DFT results

Crystal & Space group & System & Method & Remark & Result \\
\hline
CoPdO2 delafossite (10-10) & - & d_slab = 6.6 Å & PW91 & - & density of states within about 0.2 eV of the Fermi level 0.689 states/eV per atom \\
ZrGa2-type Al2Ti (0 1 0) & - & d_slab = 12.1 Å & RPBE & - & density of states within about 0.2 eV of the Fermi level 0.460 states/eV per atom \\
Mn2P (10-10) & P-62m & d_slab = 20.8 Å & DFT-PBEsol & - & density of states within about 0.2 eV of the Fermi level 0.874 states/eV per atom; spin polarisation near the Fermi level 23.26 %; largest spin moment on one atom 2.505 μB \\
CuIr & P-6m2 & - & DFT-PBEsol & - & density of states within about 0.2 eV of the Fermi level 1.184 states/eV per atom; mean Fermi velocity 3.001 10⁵ m/s \\
TaWGeSi3 & Amm2 & (010) surface, 6.9 Å film & MS2 & - & density of states within about 0.2 eV of the Fermi level 0.667 states/eV per atom \\
Bi2Ca (0 0 1) & Cmcm & d_slab = 4.5 Å & r2SCAN+D3(BJ) & - & density of states within about 0.2 eV of the Fermi level 0.795 states/eV per atom \\
CaF2-type NiSi2 (1 1 0) & - & d_slab = 7.7 Å & DFT-PBE & doubtful & density of states within about 0.2 eV of the Fermi level 0.266 states/eV per atom \\
Al2Ti4CN (11-20) & P-3m1 & d_slab = 7.6 Å & DFT (LDA) & - & density of states within about 0.2 eV of the Fermi level 0.738 states/eV per atom \\
NbTaSe3 & P21/m & - & DFT-PBE & - & density of states within about 0.2 eV of the Fermi level 0.446 states/eV per atom \\
Pt2Ni3 & C2/m & (001) surface, 12.6 Å film & DFT-PBE & - & density of states within about 0.2 eV of the Fermi level 1.519 states/eV per atom; spin polarisation near the Fermi level -64.74 %; largest spin moment on one atom 0.845 μB \\
K (0 0 1) & Im-3m & d_slab = 7.8 Å & WC & doubtful & density of states within about 0.2 eV of the Fermi level 0.883 states/eV per atom \\
CdSnAs2 & R-3m & - & DFT-PBEsol & - & density of states within about 0.2 eV of the Fermi level 0.555 states/eV per atom; mean Fermi velocity 7.923 10⁵ m/s \\